{"formula": "H-covered Si(001)-2×1, strained by −1.5% in its plane", "case": "neutral Sb atom on Si's site, 2.29 nm² cell", "xc": "r2SCAN+rVV10", "Hirshfeld charge of the Sb atom (in the second atomic layer) [e]": 0.12, "Hirshfeld charge of the Sb atom (in the top atomic layer, without that site's H) [e]": 0.06}